DFT results

1. the reaction RhCl(CO)2* + H* → Rh(CO)2* + HCl* on Rh(111) precovered with 6.0 H per nm², 1.01 nm² cell: harmonic transition-state theory on r²SCAN+rVV10//rev-vdW-DF2 (remark: the same calculation in rev-vdW-DF2 missed its lab check on clean surfaces' barriers; only an estimate, as no saddle converged; the slab's lower magnetic state isn't used; may be too fast, as any rise to the separated fragments isn't counted) log10 of the forward rate coefficient in s⁻¹ per surface site at 200 °C, for unit coverages of the reactants -6.2, log10 of the forward rate coefficient in s⁻¹ per surface site at 300 °C, for unit coverages of the reactants -2.4, log10 of the forward rate coefficient in s⁻¹ per surface site at 400 °C, for unit coverages of the reactants 0.2
2. RuCl2(CO)2* dissociation into RuCl2(CO)* and CO* on I-precovered Ru(0001) (4.9 I/nm²), A = 1.02 nm²: harmonic transition-state theory on RPBE//rev-vdW-DF2 (remark: the barrier may be too low, as DFT didn't follow the whole path) log10 of the forward rate constant in s⁻¹ at 200 °C 2.3, log10 of the forward rate constant in s⁻¹ at 300 °C 4.1, log10 of the forward rate constant in s⁻¹ at 400 °C 5.4, log10 k_b (s⁻¹ per site, unit coverages) at 300 °C -5.8